Calculated properties

crystal & symmetry & functional & density of states within about 0.2 eV of the Fermi level [states/eV per atom] & mean Fermi velocity [10⁵ m/s] \\
\hline
CaTiNi2 & P4/mmm & MS2 & 0.700 & 3.264 \\